Crystal; Symmetry; Theory; Unsigned quadrupole coupling constant (QCC) of Cu [MHz]; Highest Cu NQR frequency [MHz]; Ruthenium electric field gradient (V_zz) [×10²¹ V/m²]; Ru quadrupolar asymmetry parameter η_Q; Unsigned quadrupole coupling constant (QCC) of Ru [MHz]; Highest Ru NQR frequency [MHz]
KCuRuF6; C2; r2SCAN; 91.4; 45.7; -19.3; 0.10; 214; 64.2